{"compound": "Ni₄SnAsP₂", "space_group": "Pmn2₁", "method": "r²SCAN", "occupied Ni d-band center [eV]": -2.77}
{"compound": "MgNi₃B₂", "space_group": "P6₄22", "method": "r²SCAN", "occupied Ni d-band center [eV]": -2.64}
{"compound": "Ni3SiC", "space_group": "Pm-3m", "method": "r²SCAN", "occupied Ni d-band center [eV]": -2.79}